Formula & Method & Interface dipole [eV] \\
\hline
Gd2O3(110)/InPO4(001) & r2SCAN+rVV10 & -1.89 \\